{"formula": "Mg2CdCu4O7", "sg": "R3m", "xc": "SOGGA", "density of states within about 0.4 eV of the Fermi level [states/eV per atom]": 0.712}
{"formula": "trigonal LiVTe2 (lithium vanadium telluride)", "sg": "P3m1", "xc": "DFT-r2SCAN", "density of states within about 0.4 eV of the Fermi level [states/eV per atom]": 0.538, "energy relative to the P63/mmc order [meV/atom]": 117.5}
{"formula": "trigonal ZrMoSi2C4", "sg": "P3m1", "case": "P3m1 order with 40% unlike pairs", "xc": "DFT-r2SCAN", "remark": "doubtful: the average over energy may be far from the value at the Fermi level itself, and can even change the other way", "density of states within about 0.4 eV of the Fermi level [states/eV per atom]": 0.355}
{"formula": "HfMoSeTe3", "sg": "P-6m2", "xc": "MS-PBEl", "density of states within about 0.4 eV of the Fermi level [states/eV per atom]": 0.362}
{"formula": "tetragonal MnCo2Pd9 intermetallic", "sg": "P4/mmm", "case": "on the lattice of MnCo2Ni9", "xc": "DFT-HSE06", "density of states within about 0.4 eV of the Fermi level [states/eV per atom]": 0.391, "spin polarisation near the Fermi level [%]": -41.76, "largest spin moment on one atom [μB]": 4.056}
{"formula": "trigonal Nb3Cr3C2N4", "sg": "P3m1", "xc": "DFT-r2SCAN", "density of states within about 0.4 eV of the Fermi level [states/eV per atom]": 0.404, "spin polarisation near the Fermi level [%]": 27.61, "largest spin moment on one atom [μB]": 2.609}
{"formula": "orthorhombic Pt2GaSn intermetallic", "sg": "Fdd2", "xc": "DFT-HSE06", "density of states within about 0.4 eV of the Fermi level [states/eV per atom]": 0.282}
{"formula": "orthorhombic Zr4In2AlGa intermetallic", "sg": "Cmmm", "xc": "r2SCAN-L", "density of states within about 0.4 eV of the Fermi level [states/eV per atom]": 0.652}
{"formula": "orthorhombic V3C (vanadium carbide)", "sg": "Pnma", "xc": "DFT-r2SCAN", "density of states within about 0.4 eV of the Fermi level [states/eV per atom]": 0.754, "shear modulus (Hill average) [GPa]": 77.93, "Young's modulus (Hill average) [GPa]": 211.4, "Poisson's ratio (Hill average)": 0.356, "longitudinal speed of sound in a polycrystal [km/s]": 7.454, "transverse speed of sound in a polycrystal [km/s]": 3.521}
{"formula": "monoclinic MnRhO4 (manganese rhodium oxide)", "sg": "P21", "xc": "vdW-DF-cx", "density of states within about 0.4 eV of the Fermi level [states/eV per atom]": 0.535, "spin polarisation near the Fermi level [%]": 31.83, "largest spin moment on one atom [μB]": 2.757}
{"formula": "tetragonal U4Te3O4", "sg": "I4/mmm", "case": "+4.5% uniaxial strain along [001], other dimensions held", "xc": "optPBE-vdW", "remark": "doubtful", "density of states within about 0.4 eV of the Fermi level [states/eV per atom]": 1.721, "spin polarisation near the Fermi level [%]": 96.49}
{"formula": "triclinic ScICl", "sg": "P1", "case": "+0.75% biaxial strain in the (001) plane", "xc": "DFT (LDA)", "remark": "doubtful: the average over energy may be far from the value at the Fermi level itself, and can even change the other way", "density of states within about 0.4 eV of the Fermi level [states/eV per atom]": 0.721}